Ac2AuAs2O (C2/m, #12) / r²SCAN / Ac 6d PDOS per atom integrated over occupied states 1.6 / mean energy of the filled actinium 6d states measured from the valence band edge -3.65 eV / Ac 5f PDOS per atom integrated over occupied states 0.4 / mean energy of the filled actinium 5f states measured from the valence band edge -3.42 eV / Au 5d PDOS per atom integrated over occupied states 9.6 / mean energy of the filled gold 5d states measured from the valence band edge -5.13 eV
YV2Fe5Co5 (Imm2, #44) / r²SCAN / Y 4d PDOS per atom integrated over occupied states 2.4 / occupied Y 4d band center relative to the Fermi level -2.51 eV / V 3d PDOS per atom integrated over occupied states 4.0 / occupied V 3d band center relative to the Fermi level -2.22 eV / Fe 3d PDOS per atom integrated over occupied states 6.7 / occupied Fe 3d band center relative to the Fermi level -2.84 eV
pyrochlore Y2Ti2O7 (Fd-3m) / r²SCAN / Y 4d PDOS per atom integrated over occupied states 1.1 / mean energy of the filled yttrium 4d states measured from the valence band edge -2.95 eV / Ti 3d PDOS per atom integrated over occupied states 1.9 / mean energy of the filled titanium 3d states measured from the valence band edge -3.18 eV / O 2p PDOS per atom integrated over occupied states 4.9 / mean energy of the filled oxygen 2p states measured from the valence band edge -2.24 eV
NiAlSn (F-43m) / r²SCAN / Sn 5p PDOS per atom integrated over occupied states 2.8 / occupied Sn 5p band center relative to the Fermi level -3.63 eV